Calculated properties

compound  symmetry  system  theory  remark  result
wurtzite AlN  P63mc  Ga on Al's site next to interstitial H, charge +1  r2SCAN meta-GGA  such values missed their lab check, which had only other elements  initial-state Al 2p core-level binding-energy shift relative to the perfect crystal, averaged over 2 atoms 2.5 Å from the defect center 0.38 eV; ΔE$_B$(Al 2p) w.r.t. perfect bulk (initial-state approx., 1 atom, 2.8 Å from defect center) 0.95 eV; initial-state Al 2p core-level binding-energy shift relative to the perfect crystal, averaged over 4 atoms 4.0 Å from the defect center 0.27 eV; ΔE$_B$(Al 2p) w.r.t. perfect bulk (initial-state approx., 1 atom, 4.5 Å from defect center) 0.65 eV; ΔE$_B$(Al 2p) w.r.t. perfect bulk (initial-state approx., 1 atom, 5.0 Å from defect center) 0.64 eV; ΔE$_B$(Al 2p) w.r.t. perfect bulk (initial-state approx., 1 atom, 5.1 Å from defect center) 0.63 eV
alpha-Al$_2$O$_3$  R-3c  Mg substitutional on Al next to an O vacancy ($\mathrm{Mg_{Al}}$–$\mathrm{V_{O}}$), charge state -1  r2SCAN meta-GGA  such values missed their lab check, which had only other elements  ΔE$_B$(Al 2p) w.r.t. perfect bulk (initial-state approx., 1 atom, 2.2 Å from defect center) -0.44 eV; ΔE$_B$(Al 2p) w.r.t. perfect bulk (initial-state approx., 1 atom, 2.3 Å from defect center) -0.51 eV; ΔE$_B$(Al 2p) w.r.t. perfect bulk (initial-state approx., 1 atom, 2.6 Å from defect center) -0.47 eV; ΔE$_B$(Al 2p) w.r.t. perfect bulk (initial-state approx., 1 atom, 3.1 Å from defect center) -0.50 eV; ΔE$_B$(Al 2p) w.r.t. perfect bulk (initial-state approx., 1 atom, 3.2 Å from defect center) -0.58 eV